Simulation summary

Potassium at an interstitial site in tellurobismuthite (bismuth(III) telluride) (in the growth that favours it most, with chemical potentials relative to the elements of -2.02 eV for K) was studied in r2SCAN+rVV10 with HSE06 band edges (remark: a lower state may be missing; not converged with the cell's size; not checked against measurements), where its energy of formation for net charge +1 with the electron chemical potential at the VBM equals 0.74 eV and its formation energy (E_F = E_g/2) equals 1.16 eV. Yttrium-site cadmium in YAG (yttrium aluminum garnet) in Ia-3d, #230 (in the growth that favours it most, with chemical potentials relative to the elements of -1.42 eV for Cd and -8.43 eV for Y) was studied in r2SCAN with HSE06 band edges (remark: not checked against measurements), where its energy of formation for net charge -1 with the electron chemical potential at the VBM equals 3.07 eV and its formation energy (E_F = E_g/2) equals -0.06 eV. Within r2SCAN with HSE06 band edges, niobium-site iron in ferroelectric LN in R3c, #161 (in the growth that favours it most, with chemical potentials relative to the elements of -2.64 eV for Fe and -7.72 eV for Nb) (remark: an unsure finite-size correction; not checked against measurements) is found to have an energy of formation for net charge +7 with the electron chemical potential at the VBM of -4.12 eV and an energy of formation for net charge +6 with the electron chemical potential at the VBM of -4.83 eV. Arsenic-site selenium in ordered In₀.₂₅Al₀.₇₅As in P-43m, #215 (an ordered alloy, in the growth that favours it most, with chemical potentials relative to the elements of -1.18 eV for Se and -0.5 eV for As) was studied in r2SCAN with HSE06 band edges + a hydrogenic model with r2SCAN's band mass (remark: not checked against measurements), where its energy of formation for net charge 0 with the electron chemical potential at the VBM equals 1.43 eV. Within r2SCAN with HSE06 band edges, beryllium-site rhodium in wurtzite beryllia (in the growth that favours it most, with chemical potentials relative to the elements of 0 eV for Rh and -4.42 eV for Be) (remark: an unsure finite-size correction; not checked against measurements) is found to have an energy of formation for net charge +3 with the electron chemical potential at the VBM of -0.97 eV, an energy of formation for net charge +2 with the electron chemical potential at the VBM of -0.43 eV and an energy of formation for net charge -3 with the electron chemical potential at the VBM of 24.98 eV. Interstitial As in γ-InSe in R3m (in the growth that favours it most, with chemical potentials relative to the elements of -0.14 eV for As) was studied in r2SCAN+rVV10 with HSE06 band edges (remark: a lower state may be missing; an unsure finite-size correction; not checked against measurements), where its energy of formation for net charge +3 with the electron chemical potential at the VBM equals 2.39 eV. Sulfur-site tellurium in galena (lead sulphide) in Fm-3m, #225 (in the growth that favours it most, with chemical potentials relative to the elements of 0 eV for Te and -0.36 eV for S) was studied in r2SCAN+rVV10 with HSE06 band edges (remark: not checked against measurements), where its energy of formation for net charge 0 with the electron chemical potential at the VBM equals 0.39 eV and its formation energy (E_F = E_g/2) equals 0.39 eV. Within r2SCAN with HSE06 band edges, aluminum-site cerium in ordered In₀.₂₅Al₀.₇₅P in P-43m, #215 (an ordered alloy, in the growth that favours it most, with chemical potentials relative to the elements of -2.81 eV for Ce and -0.74 eV for Al) (remark: not checked against measurements) is found to have an energy of formation for net charge +1 with the electron chemical potential at the VBM of 1.84 eV, an energy of formation for net charge 0 with the electron chemical potential at the VBM of 2.41 eV and a formation energy (E_F = E_g/2) of 2.41 eV.